Calculations on monolayer SnSiSeTe adopting the SnS structure, with Si and Se located above Sn and Te (structure relaxed starting from a polar configuration) with HSE06 on r2SCAN+rVV10 geometries (remark: not checked against measurements; another form is lower than the polar one) yield an in-plane P_2D of 478 pC/m, a step in the planar-averaged electrostatic potential, upper vacuum minus lower of -0.766 V and a Z_eff per metal atom over its polar displacement of 4.4 e.